DFT results

fcc Al Σ3(112)[1-10] symmetric tilt GB with O solute, number of solute atoms per unit GB area = 1.28 nm⁻²
functional: RPBE
remark: the same calculation in r2SCAN missed its lab check
minimum segregation energy over all sites, relative to the most stable bulk Al site (negative if bound): -0.14 eV